Calculated properties

Formula	Space group	Theory	Result
Al3 Mo1 O6	R$\bar{3}$, rhombohedral	HSE06 hybrid DFT	largest atomic moment 1.24 μB; magnetisation 0.00 T
N4 Pr2 W1	Fd$\bar{3}$m, cubic	r2SCAN meta-GGA	volume 16.0 Å³ per atom